* ZnGaInO4 (P2/m, #10), substitutional S on the O site (S_O), Ga and Zn ordered in rows, charge 0, on the O site with 1 Ga at 1.94 Å and 3 In at 2.21 to 2.23 Å, atom: In with 5 O at 2.13 to 2.26 Å and 1 S at 2.46 Å, 2.5 Å from the defect: HSE06 ΔSCF on r2SCAN geometries (remark: such values missed their lab check, which had only other elements) In 3d BE shift referenced to the same crystallographic site in the pristine host -0.02 eV, ΔEB(In 3d) relative to the perfect-crystal In site average 0.00 eV